TASK predicts that C on Si's site with added F near the interface of SiO2 on the polar faces of 4H-SiC (5.8 Å into the 4H-SiC from interface 1, the Si face, (0001), of 4H-SiC against SiO2) (remark: one site in one model; a metastable level in HSE06; the same calculation in HSE06 missed its lab check) has a position of the +1/0 charge transition level relative to the valence-band maximum of 4H-SiC of 1.72 eV and a position of the 0/-1 charge transition level relative to the valence-band maximum of 4H-SiC of 1.29 eV.